First-principles data

Formula & System & Functional & Remark & Transition level above valence band of ZnO (+1/0) [eV] \\
\hline
O vacancy near the a-Al2O3/ZnO(11-20) interface & distance to interface 2 = 5.3 Å, in a-Al2O3, Al coordination number 3 & r2SCAN meta-GGA & one site in one model; one charge is only metastable; the same calculation in HSE06 missed its lab check & 1.69 \\